Ga diffusion along the Σ7 (21-30)[0001] symmetric tilt grain boundary in hcp Ru by RPBE (remark: the same calculation in r2SCAN missed its lab check) -> migration barrier of the pair of substitutional Ga and a vacancy on Ru sites (along [4-510]) 2.40 eV